## N2* dissociation to 2 N* on Mo(110) pre-covered with 10.7 F atoms/nm², 1.12 nm² of surface per periodic cell
r2SCAN+rVV10//rev-vdW-DF2 results
remark: the same calculation in rev-vdW-DF2 missed its lab check on clean surfaces' barriers; the layer has a lower arrangement that the search missed; the layer rearranges into a higher form than its reference, and a lower one may exist; any barrier to entering the layer is left out
energy of the transition state relative to the gas-phase reactant: -0.35 eV

## reaction Rh(acac)3* → Rh(CH3C(O)CHC(CH2)O)(acac)2* + H* on Rh(111) precovered with 5.1 O per nm², 1.57 nm² cell, acac: acetylacetonate
RPBE//rev-vdW-DF2 results
remark: any barrier to entering the layer is left out
energy of the transition state relative to the gas-phase reactant: 3.35 eV

## transfer of one hydrogen atom from NH3* to the surface, leaving NH2*, on Ru(0001) initially covered with 1.3 EtCp groups/nm², 1.59 nm² of surface per periodic cell
rev-vdW-DF2 results
remark: this method missed its lab check on clean surfaces' barriers; any barrier to entering the layer is left out
energy of the transition state relative to the gas-phase reactant: 0.25 eV

## the reaction HCl* → Cl* + H* on Ir(111) precovered with 5.8 CO per nm², 1.03 nm² cell
optB88-vdW//rev-vdW-DF2 results
remark: the same calculation in rev-vdW-DF2 missed its lab check on clean surfaces' barriers; any barrier to entering the layer is left out
energy of the transition state relative to the gas-phase reactant: -0.23 eV